Calculated properties

Within rev-vdW-DF2, a cluster of 2 W atoms on adsorbate-free Ge(100) in the p(2×2) buckled-dimer reconstruction (lowest form found, including any reaction with the surface) (remark: the same calculation in r2SCAN+rVV10 missed its lab check; may include a change of the surface itself; an atom lies within the surface; it reacts with the surface, and a lower structure may well be missing) is found to have a binding energy per atom relative to isolated adatoms (positive = bound) of 0.32 eV, an E_form per atom (vs. bulk metal) of 2.31 eV and an Eb/n relative to isolated gas-phase atoms (positive = bound) of 6.42 eV.
Within RPBE//rev-vdW-DF2, dissociation of adsorbed SiCl2CH2CHCH2 into adsorbed SiClCH2CHCH2 and an adsorbed Cl atom on Ni-terminated δ-Ni2Si(100) (axes b < a < c) is found to have an ETS − EIS, with the adsorbed reactant as initial state of 0.32 eV.
Within LAK, Sc2RuSi2 (C2/m, no. 12) (r2SCAN structure, axes b < c < a) is found to have a ρλ (constant λ, from direction-averaged σ) of 30.5 ×10⁻¹⁶ Ω m².
Within LAK on r²SCAN geometries, an In atom (bonded to 6 O; 3.68 Å from the defect) at an O vacancy (charge 0; the missing O was bonded to 3 Ga; nearest metals Ga at 1.6 Å, Ga at 1.8 Å, Ga at 2.4 Å, Zn at 2.7 Å and Ga at 3.5 Å) in amorphous In-Ga-Zn oxide (In:Ga:Zn = 1:2:1) (remark: such values missed their lab check, which had only other elements; a learned potential made the glass) is found to have a ¹¹⁵In C_Q of 192 MHz.
the (11-23)[1-100] symmetric tilt grain boundary in AlB2-type TiB2 was studied in PBEsol + Landauer transport (remark: the same calculation in r2SCAN missed its lab check on pure metals' clean boundaries), where its areal resistance equals 5.79 fΩ m², its 1 − T̄ (T̄ = mean electron transmission probability) equals 64.4 % and its conductance per area from the Landauer formula equals 0.1113 ×10¹⁵ S/m².
The reaction O-[C4H12NSi]* + Ru(EtCp)2 → O-Ru(EtCp)* + [C4H12NSi]EtCp (Ru(EtCp)2 = bis(ethylcyclopentadienyl)ruthenium) at a full inhibitor layer of bis(dimethylamino)dimethylsilane (bound by SiMe2(NMe2)2 + H* → SiC4H12N* + C2H7N; 2.1 per nm²), less one molecule per cell, on amorphous SiO2 with 4.1 OH per nm² (1.45 nm² cell) was studied in HSE06-D3(BJ)//r²SCAN+rVV10 (remark: not checked against measurements; one patch of a glass that a learned potential made; the reference layer relaxed to a lower form; the slab has a lower form), where its reaction energy from the separated reactants to the adsorbed products equals 2.60 eV and its reaction energy to the fully separated products, referenced to the separated reactants equals 3.59 eV.
Within LAK on r²SCAN geometries, an O atom (bonded to 2 In and 1 Ga; 2.90 Å from the defect) at an O vacancy (charge +2; the missing O was bonded to 3 In and 1 Ga; nearest metals In at 2.2 Å, Ga at 2.3 Å, In at 2.3 Å, In at 2.8 Å and Ga at 3.1 Å) in amorphous indium-gallium oxide (3:1 In:Ga) (remark: such values missed their lab check; a learned potential made the glass) is found to have a ¹⁷O quadrupolar coupling constant C_Q of 5.14 MHz.
The V_Al defect in AlN (charge -1, spin 1, about Cs symmetry, nucleus: Al with 4 N at 1.87 to 1.93 Å, 1.87 Å from the atom with the most spin, mean of 2 alike) was studied in r²SCAN on HSE06 geometries, where its ²⁷Al quadrupolar coupling constant equals 6.13 MHz and its Voronoi atomic spin population ρ equals -0.004 electrons.
BCl3 on bare θ-phase TaN(0001) terminating in Ta (coverage 1.12 per nm², intact) was studied in r²SCAN+rVV10 (remark: the surface is metastable, as it has a lower form; at best metastable, as a reacted form is lower in r2SCAN+rVV10), where its slab deformation energy equals 0.22 eV, its adsorbate strain energy (distortion/interaction analysis) equals 2.11 eV, its interaction energy between the distorted adsorbate and distorted surface equals -5.17 eV, its adsorption energy contribution from nonlocal vdW correlation equals -0.51 eV, its ΔZPE of adsorption equals -0.01 eV and its highest harmonic wavenumber of the adsorbate equals 566 cm-1.
HfNI_ad → HfN_ad + I_ad on the (100) facet of HfN terminated by both Hf and N was studied in r²SCAN+rVV10//rev-vdW-DF2 (remark: the same calculation in rev-vdW-DF2 missed its lab check; the program warned about an electronic state; the saddle has no imaginary mode on a rigid slab; the saddle is mainly another motion than the bond's breaking), where its ETS − EIS, with the adsorbed reactant as initial state equals 0.54 eV.
An O atom (bonded to 2 In and 1 Zn; 3.62 Å from the defect) at interstitial H (charge +1; as a hydroxyl; nearest metals Ga at 2.4 Å, Zn at 2.4 Å, Zn at 2.6 Å, Ga at 3.2 Å and Zn at 3.4 Å) in amorphous In-Ga-Zn oxide (In:Ga:Zn = 1:3:6) was studied in LAK on r²SCAN geometries (remark: such values missed their lab check; a learned potential made the glass), where its ¹⁷O quadrupolar coupling constant C_Q equals 5.44 MHz.
An O atom (bonded to 3 Ga; 2.38 Å from the defect) at interstitial H (charge -1; as H on metal; nearest metals Ga at 1.7 Å, Ga at 2.0 Å, Ga at 2.2 Å, Ga at 2.7 Å and Ga at 2.9 Å) in amorphous gallium-zinc oxide (5:1 Ga:Zn) was studied in r2SCAN (remark: such values missed their lab check; a learned potential made the glass; usually not the lowest form at this charge), where its ¹⁷O quadrupolar coupling constant C_Q equals 6.12 MHz and its electric field gradient asymmetry parameter equals 0.13.
The model's 3 Si atoms bonded to three N and one H in the amorphous Si3N4 in a stack of SiO2-on-Si3N4 structure (model no. 2) was studied in PBEsol on HSE06 geometries (remark: atoms' shifts narrowly missed their lab check; one small model of the interface; the frozen core made Si's shifts 12% too large in test molecules), where its average initial-state binding-energy shift ΔEB of the Si 2p level from its mean in the interior of the amorphous Si3N4 equals -0.22 eV, its min ΔEB(Si 2p, initial state) relative to the amorphous Si3N4 interior mean equals -0.79 eV and its highest initial-state Si 2p binding energy shift with respect to the average inside the a-Si3N4 equals 0.20 eV.
Within a collision-limit estimate on CCSD(T)//PBE0-D3(BJ), the gas-phase reaction MoO2Cl2(NMe3) → MoO2Cl2 + NMe3 (remark: not checked against measurements) is found to have an upper-bound log10 k(p→∞) at 200 °C, with k in s⁻¹ of 8.4, an upper-bound log10 k(p→∞) at 300 °C, with k in s⁻¹ of 10.3 and an upper-bound log10 k(p→∞) at 400 °C, with k in s⁻¹ of 11.5.
Within LAK on r²SCAN geometries, an O atom (bonded to 2 In and 1 Ga at 1.85 to 2.12 Å) in a-In–Ga–Zn–O with cation ratio In:Ga:Zn = 4:1:1 (defect-free, quenched sample 3) (remark: such values missed their lab check; a learned potential made the glass) is found to have a ¹⁷O quadrupolar coupling constant C_Q of 4.84 MHz.
Sc_Ga-V_Ga in GaN (net spin 3 μB at charge 0 and 2 μB at charge -1) was studied in r2SCAN (remark: the spin is unsure; such energies were too low in their lab check), where its Eem for electron capture at q = 0 (vertical, if radiative) equals 1.11 eV, its vertical absorption energy for exciting an electron from the defect at charge -1 to the conduction band equals 1.91 eV, its photon energy of vertical emission on hole capture at charge -1, if radiative equals 0.46 eV and its vertical photoionisation energy for hole release from charge state 0 equals 1.25 eV.
Within ωB97M-V//ωB97X-D3(BJ), cleavage of the CF3CF2CFCF2CF2CF3–F bond in gas-phase C6F14 (parent molecule: perfluorohexane) (remark: not checked against measurements) is found to have a bond dissociation energy D_0 of 4.83 eV.
The reaction Li* + pyridine(g) → Li(py)* (py = pyridine) at a top Li atom (originally bonded to 5 F) on LiF(100) (1.18 nm² cell) was studied in RPBE//r²SCAN+rVV10 (remark: not checked against measurements), where its ΔE_rxn for the ligand-uptake step equals -0.04 eV.
Ti on Zr's site in free-standing monolayer 1T-ZrSe2 was studied in HSE06, where its ground-state charge for electron chemical potential at midgap equals 0.00 e, its most positive thermodynamically stable charge equals 0.00 e and its q_min (stable charge states) equals -1 e.
the aqueous-phase breaking of the Si-Cl bond of SiH3-Cl by the F⁻ ion (3 further explicit waters, etchant at 1 mol/L, associative path) was studied in ωB97M-V/SMD//B3LYP-D4 (remark: this method missed its lab check; no saddle was found, so a constrained structure stands in for it), where its ΔE_elec of TS1 (Si-F formation) vs. separated reactants equals -17.9 kJ mol⁻¹ and its electronic energy of TS2 (Si-Cl bond cleavage) relative to the separated reactants equals -67.9 kJ mol⁻¹.
Within PBEsol, antipolar orthorhombic (Pbca) HfO2 with Ca on 3.12% of the cation sites and compensating vacancies on 1.56% of the O sites (clamped to the polar phase's (001) plane at 0% biaxial strain, in its own lowest orientation, one quasi-random Hf31CaO63 cell) (remark: not checked against measurements) is found to have an energy referenced to the polar Pca21 film of -13.6 meV per formula unit.
Within scalar-relativistic Hartree-Fock, a pair of neutral He and Bi atoms in vacuum (lowest electronic state found, relative to the separate atoms) (remark: not checked against measurements; lacks spin-orbit coupling, which matters here) is found to have an interatomic potential energy U(r) at r = 0.6 Å of 178.2 eV, an interatomic potential energy U(r) at r = 0.7 Å of 111.8 eV, an interatomic potential energy U(r) at r = 0.8 Å of 72.05 eV, an interatomic potential energy U(r) at r = 0.9 Å of 46.97 eV, an interatomic potential energy U(r) at r = 1 Å of 30.95 eV and an interatomic potential energy U(r) at r = 1.1 Å of 20.72 eV.
A Ga atom (bonded to 5 O; 3.53 Å from the defect) at an O vacancy (charge +2; the missing O was bonded to 3 Ga; nearest metals Ga at 2.4 Å, Ga at 2.4 Å, Ga at 3.0 Å, Ga at 3.2 Å and Ga at 3.5 Å) in amorphous Ga2O3 was studied in HSE06 on r²SCAN geometries (remark: such values missed their lab check; a learned potential made the glass; includes a lasting rearrangement of the glass), where its ⁷¹Ga quadrupolar coupling constant C_Q equals -21.6 MHz.
a parallel bilayer of H-MoTe2 midway between AbA BcB and AbA CaC stacking (sites lettered from the bottom, anions in capitals) was studied in LDA (remark: not checked against measurements), where its stacking energy relative to AbA BcB equals 26.40 meV per unit cell and its spacing of the atomic planes bounding the van der Waals gap equals 3.513 Å.
Within transition-state theory on optB88-vdW//r²SCAN+rVV10, the reaction O-H* + Hf(NMe2)4 → O-Hf(NMe2)3* + HNMe2 (Hf(NMe2)4 = tetrakis(dimethylamido)hafnium) on Ru(0001) surface covered by disordered RuO2 with 3.8 OH/nm² (Ru native-oxide model) (1.57 nm² cell, gas at 10 Pa) (remark: r2SCAN+rVV10 missed its lab check on sticking probabilities; a structure isn't fully relaxed; includes a change of the surface's moments; includes a rearrangement of the surface; its electronic state is in doubt; one patch of a glass that a learned potential made) is found to have an Arrhenius activation energy for reaction from the adsorbed state (250 °C) of 0.16 eV and a log10 of the rate constant from the adsorbed state in s⁻¹ at 250 °C of 12.0.
Within HSE06 on r²SCAN geometries, a Zn atom (bonded to 4 O; 3.25 Å from the defect) at an O vacancy (charge 0; the missing O was bonded to 1 In, 1 Ga and 1 Zn; nearest metals Ga at 1.5 Å, Zn at 1.7 Å, In at 2.3 Å, Zn at 3.0 Å and Zn at 3.2 Å) in low-density non-crystalline InGaZnO4 (mass density 5.24 g/cm³) (remark: such values missed their lab check; a learned potential made the glass; the structure isn't a minimum in HSE06) is found to have a ⁶⁷Zn NMR quadrupolar coupling parameter C_Q of 21.3 MHz.
wurtzite GaN with Mg on 8.33% of the cation sites and Ta on 4.17% of the cation sites (stress-free, one quasi-random Ga42Mg4Ta2N48 cell) was studied in r²SCAN+rVV10 (remark: not checked against measurements), where its ε11^S (static, ⊥ c) equals 9.80 and its εzz (static, z ∥ c) at constant strain equals 10.94.
an adlayer of TiCp on Si-terminated C54-TiSi2(111) (1.36 nm² cell) was studied in rev-vdW-DF2, where its electron work function at a surface coverage of 2.9 nm⁻² equals 4.15 eV, its average Bader charge per adsorbate at a coverage of 2.9 nm⁻² equals 0.72 e, its electron work function at a surface coverage of 4.4 nm⁻² equals 3.67 eV and its average Bader charge per adsorbate at a coverage of 4.4 nm⁻² equals 0.63 e.
Bis(2,4-dimethylpentadienyl)ruthenium adsorbed on bare (110) face of tungsten (1.13 nm² cell, gas at 10 Pa) was studied in transition-state theory on rev-vdW-DF2//r²SCAN+rVV10 (remark: this method missed its lab check on desorption; crowded by its periodic images; the adsorbed molecule has a nearly broken bond), where its base-10 logarithm of the equilibrium fractional coverage of the intact adsorbate at 250 °C, without reactions equals 0.0.
Within B2GP-PLYP-D3(BJ)//ωB97X-D3(BJ), the gas-phase dissociation MoCp2H2 → MoCp2H + H (remark: not checked against measurements) is found to have a bond dissociation energy D_0 of 2.88 eV.
Within r2SCAN, a Si dangling bond (backed by three C) with N in place of the Si near the interface of Al2O3 on 4H-SiC(0001) (0.9 Å into the 4H-SiC from interface 1, the Si face, (0001), of 4H-SiC against Al2O3) (remark: one site in one model; shallow levels aren't counted) is found to have a thermodynamically stable charge state with EF at the 4H-SiC valence band maximum of 1 e and a stable charge state at the CBM of 4H-SiC of -1 e.
Within PBEsol, YRh2Si (P63/mmc, no. 194) (r2SCAN structure) is found to have an average carrier speed at the Fermi level of 4.79 ×10⁵ m/s.